Sc2NH2F5 (#5) by DFT (r2SCAN) -> enthalpy of formation -3.1 eV per atom
Ni7Mn4Ge6 (#229) by DFT (r2SCAN) -> mass per unit volume 7.90 g/cm^3, E_compound − E_competing phases 28 meV atom⁻¹, cohesive energy 4.33 eV per atom, N(EF) 0.37 per eV per atom
TaLu3O7 (#1) by hybrid DFT (HSE06) -> enthalpy of formation -3.5 eV per atom
Ir2RuCsAs3 (#22) by DFT (r2SCAN) -> mass per unit volume 7.61 g/cm^3, E_compound − E_competing phases 30 meV atom⁻¹, cohesive energy 4.77 eV per atom, N(EF) 0.21 per eV per atom
LuGdCaO4 (#62) by DFT (r2SCAN) -> mean atomic volume 13 Å3/atom
ordered CdTe0.75S0.25 (#25) by r2SCAN+rVV10 -> mass per unit volume 5.62 g/cm^3, E_compound − E_competing phases 21 meV atom⁻¹, cohesive energy 2.55 eV per atom
SnAl2BeN4 (#31) by HSEsol -> computed Eg 4.0 eV
TiSc3As4 (#65), (100) surface by DFT (r2SCAN) -> non-dissociative H2 adsorption energy with the r2SCAN functional -0.18 eV
ScHf9N12 (C2/m) by DFT (r2SCAN) -> mean atomic volume 12 Å3/atom
YbIrGa (Pnma) by DFT (r2SCAN) -> shear modulus 34 GPa, elastic modulus 93 GPa
PbLa2ZrO7 (Imma) by hybrid DFT (HSE06) -> computed Eg^dir 3.54 eV
MgS (#75), (110) surface by DFT (r2SCAN) -> surface energy 0.7 J/m²